At the hybrid DFT (HSE06) level, the (Ge_{Si} + O_{i}) complex in alpha-quartz silica (space group P3221) (charge +1, spin 1/2, about C1 symmetry, nucleus: O with 1 O at 1.31 Å and 1 Ge at 1.93 Å, part of the defect and with the most spin) shows a ¹⁷O A_iso of -47.7 MHz, an electron–nuclear dipolar coupling constant T for ¹⁷O (A∥ = A_iso + 2T) of -90.4 MHz, a N↑ − N↓ in the atom's Voronoi cell of 0.505 electrons, an atomic s spin population ρ_s (PAW sphere) of 0.009 electrons and a net p-electron spin within the atom's projector augmented-wave sphere of 0.424 electrons.